Calculated properties

Formula & Space group & Case & Functional & Remark & Result \\
\hline
CoZnSn2O6 & R3 & - & HISS & without LO-TO splitting & maximum zone-center phonon frequency (no LO-TO splitting) 680 1/cm \\
ordered Sn0.5Ge1.5O3 & R3, rhombohedral & - & SCAN0 & - & theoretical minimum vertical band gap 5.205 eV \\
ZrTaSe2Te2 & P3m1 & on the lattice of ZrPtSe2Te2 & HSE06 & - & theoretical band-gap energy 0.0 eV \\
L12 FePd3 & Pm-3m, cubic & under an applied pressure of 5 GPa & MACE-MPA-0 (machine-learned potential) & - & lowest optical phonon frequency at Γ (imaginary shown as negative) 140.2 1/cm \\
Ag2 Al1 Au2 & I4/mmm, tetragonal & - & PBEsol & - & ρ0λ within the basal plane 9.195 10⁻¹⁶ Ω m²; (ρλ)_c 11.86 10⁻¹⁶ Ω m²; Hill-averaged Poisson ratio 0.420 \\
ordered Rb0.5K0.5Au2P & I-4, tetragonal & - & rMS-RPBEl & doubtful: it relaxed to a cell whose proportions differ from the given one's by over 8% & hole eff. mass (directional harmonic avg.) 0.505 mₑ \\
ordered CdS0.25Se0.75 & R3m, rhombohedral & biaxial ε∥ = -1%, (0001) plane & r2SCAN+D3(BJ) & - & cell volume per atom 27 Å3/atom \\
Br2 Cl1 Tl3 & P-3m1, trigonal & - & r2SCAN & doubtful & effective mass of electrons 0.33 mₑ \\
Ta3 Ti1 W4 & Cmmm, orthorhombic & - & HSE06 & doubtful: it includes the strain energy of another functional's geometry & formation enthalpy 0.0 eV per atom \\
Cd2 S3 Te3 Zn4 & P3m1, trigonal & - & PET-OMAD-S (machine-learned potential) & - & Hill-averaged shear modulus GH 20.79 GPa; aggregate Young's modulus Y (VRH) 55.29 GPa; second-order elastic constant C11 81.52 GPa; second-order elastic constant C12 40.35 GPa; second-order elastic constant C13 35.01 GPa; second-order elastic constant C33 105.6 GPa \\
Hf3TaN & Pm-3m & - & SCAN & - & density of states within about 0.2 eV of the Fermi energy 0.538 states/eV per atom \\
Co4 Cr3 Ge2 & P-3m1, trigonal & - & PBEsol & - & density of states within about 0.2 eV of the Fermi energy 0.903 states/eV per atom; near-EF spin polarization 24.87 %; Hill-averaged shear modulus GH 75.51 GPa; aggregate Young's modulus Y (VRH) 204.4 GPa; second-order elastic constant C11 375.6 GPa; second-order elastic constant C12 190.4 GPa \\
NiAg2 & I4/mmm & - & BEEF-vdW & - & Hill-averaged shear modulus GH 31.52 GPa; aggregate Young's modulus Y (VRH) 85.41 GPa; second-order elastic constant C11 140.6 GPa; second-order elastic constant C12 64.16 GPa; second-order elastic constant C13 90.61 GPa; second-order elastic constant C33 111.2 GPa \\
Be1 S2 Se2 Zn3 & Amm2, orthorhombic & - & PET-OMat-S (machine-learned potential) & - & Hill-averaged shear modulus GH 34.15 GPa; aggregate Young's modulus Y (VRH) 87.32 GPa; Hill-averaged Poisson ratio 0.278; longitudinal sound speed in the polycrystalline material 5.046 km/s; transverse sound velocity vt of the polycrystalline aggregate 2.796 km/s; Debye temperature derived from elastic moduli 339.9 K \\
As2 Bi1 Cd2 Sb1 Sn2 & C2, monoclinic & uniaxial strain ∥ [100]: -1.2% & PBEsol & - & strain energy per atom 0.585 meV per atom; uniaxial stress σ (positive in tension) -0.485 GPa \\
Ge1 Se4 Sr2 & P2_1/m, monoclinic & in the Sr2GeS4 lattice & PBEsol & without LO-TO splitting & maximum zone-center phonon frequency (no LO-TO splitting) 311 1/cm \\